Calculated properties

B2GP-PLYP-D3(BJ)//ωB97X-D3(BJ) run on gas-phase dissociative ionization e⁻ + TeMe(SMe) → Te(SMe)⁺ + CH3 + 2 e⁻ (remark: not checked against measurements; a ground state's spin is unsure) finished: thermochemical threshold at 0 K = 10.20 eV
r2SCAN-D4//ωB97X-D3(BJ) run on gas-phase ion-pair formation e⁻ + Si(OtBu) → Si⁻ + OtBu⁺ (rearranged) + e⁻ (remark: not checked against measurements) finished: thermochemical threshold at 0 K = 8.86 eV
r2SCAN-D4//ωB97X-D3(BJ) run on gas-phase ion-pair formation e⁻ + BH2Me → BH2⁺ + CH3⁻ + e⁻ (remark: not checked against measurements) finished: thermochemical threshold at 0 K = 12.88 eV
ωB97M-V//ωB97X-D3(BJ) run on electron-attachment-induced fragmentation of vapor-phase TeO2Br2 into TeOBr2⁻ and neutral O (remark: not checked against measurements) finished: thermochemical threshold at 0 K = -0.91 eV
CCSD(T)//ωB97X-D3(BJ) run on electron-attachment-induced fragmentation of vapor-phase AsOF into AsF⁻ and neutral O (remark: not checked against measurements) finished: thermochemical threshold at 0 K = 4.59 eV
CCSD(T)//ωB97X-D3(BJ) run on gas-phase dissociative ionization e⁻ + Te(SMe)2 → Te(SMe) + SMe⁺ + 2 e⁻ (remark: not checked against measurements) finished: thermochemical threshold at 0 K = 11.33 eV
ωB97M-V//ωB97X-D3(BJ) run on the gas-phase dissociative electron attachment e⁻ + CrO2Cl2 → CrO2Cl⁻ + Cl (remark: not checked against measurements; unsure, as CCSD(T) disagrees; the double hybrid and the other functionals disagree) finished: thermochemical threshold at 0 K = -0.89 eV
CCSD(T)//ωB97X-D3(BJ) run on the gas-phase ion-pair formation e⁻ + TaOI → TaO⁺ + I⁻ + e⁻ (remark: not checked against measurements; a ground state's spin is unsure) finished: thermochemical threshold at 0 K = 7.78 eV
B2GP-PLYP-D3(BJ)//ωB97X-D3(BJ) run on gas-phase dissociative electron attachment e⁻ + SiCl(NMe2)2 → SiCl(NMe2) + NMe2⁻ (remark: not checked against measurements) finished: thermochemical threshold at 0 K = 1.50 eV
PBE0-D3(BJ)//ωB97X-D3(BJ) run on the gas-phase dissociative electron attachment e⁻ + SiMe2F2 → SiMeF2 + CH3⁻ (remark: not checked against measurements) finished: thermochemical threshold at 0 K = 4.11 eV
ωB97M-V//ωB97X-D3(BJ) run on the gas-phase ion-pair formation e⁻ + BH2(tBu) → BH(tBu)⁺ (rearranged) + H⁻ + e⁻ (remark: not checked against measurements) finished: thermochemical threshold at 0 K = 9.41 eV
B2GP-PLYP-D3(BJ)//ωB97X-D3(BJ) run on gas-phase electron-impact dissociative ionization ZrHF3 + e⁻ → F⁺ + ZrHF2 + 2e⁻ (remark: not checked against measurements) finished: thermochemical threshold at 0 K = 24.20 eV
r2SCAN-D4//ωB97X-D3(BJ) run on gas-phase dissociative ionization e⁻ + SiH2(OMe) → SiH(OMe)⁺ + H + 2 e⁻ (remark: not checked against measurements) finished: thermochemical threshold at 0 K = 10.72 eV
ωB97M-V//ωB97X-D3(BJ) run on gas-phase dissociative ionization e⁻ + SnMe2F → SnMe2 + F⁺ + 2 e⁻ (remark: not checked against measurements) finished: thermochemical threshold at 0 K = 21.46 eV
ωB97M-V//ωB97X-D3(BJ) run on the gas-phase dissociative electron attachment e⁻ + PtCl(CO) → PtCl⁻ + CO (remark: not checked against measurements) finished: thermochemical threshold at 0 K = 0.41 eV
PBE0-D3(BJ)//ωB97X-D3(BJ) run on gas-phase ion-pair formation e⁻ + HfCl4(py) → HfCl3(py)⁺ + Cl⁻ + e⁻, py: pyridine (remark: not checked against measurements) finished: thermochemical threshold at 0 K = 6.76 eV
r2SCAN-D4//ωB97X-D3(BJ) run on gas-phase dissociative ionization e⁻ + Co(CO)(NO)(CNMe) → Co(NO)(CNMe) + CO⁺ + 2 e⁻, CNMe: methyl isocyanide (remark: not checked against measurements) finished: thermochemical threshold at 0 K = 15.80 eV
B2GP-PLYP-D3(BJ)//ωB97X-D3(BJ) run on gas-phase electron-impact dissociative ionization e + NbFCl4 → NbCl4⁺ + F + 2e (remark: not checked against measurements) finished: thermochemical threshold at 0 K = 12.20 eV
CCSD(T)//ωB97X-D3(BJ) run on formation of rearranged O2CH⁺ from Ni(O2CH) by electron impact in the gas phase (other products: Ni + 2e⁻) (remark: not checked against measurements) finished: thermochemical threshold at 0 K = 11.83 eV
B2GP-PLYP-D3(BJ)//ωB97X-D3(BJ) run on gas-phase dissociative electron attachment e⁻ + GaMe2(dmae) → GaMe(dmae)⁻ + CH3, dmae: 2-dimethylaminoethoxo (remark: not checked against measurements) finished: thermochemical threshold at 0 K = 2.47 eV
r2SCAN-D4//ωB97X-D3(BJ) run on SiH⁺ + OH⁻ channel in the electron-impact ion-pair dissociation of gas-phase SiH(OH) (remark: not checked against measurements) finished: thermochemical threshold at 0 K = 11.57 eV
ωB97M-V//ωB97X-D3(BJ) run on the gas-phase dissociative electron attachment e⁻ + YOF → YF + O⁻ (remark: not checked against measurements) finished: thermochemical threshold at 0 K = 4.59 eV
PBE0-D3(BJ)//ωB97X-D3(BJ) run on TeBr + O⁻ channel of DEA to gaseous TeOBr (remark: not checked against measurements) finished: thermochemical threshold at 0 K = 2.12 eV
PBE0-D3(BJ)//ωB97X-D3(BJ) run on gas-phase dissociative electron attachment e⁻ + InMe(iPr) → In(iPr)⁻ + CH3 (remark: not checked against measurements) finished: thermochemical threshold at 0 K = 0.84 eV